DFT results

Crystal; Space group; Method; Li-site bond length averaged over the 6 nearest neighbours [Å]
lithium copper tin telluride (LiCuSnTe3); P21/m; GGA-PBEsol; 2.992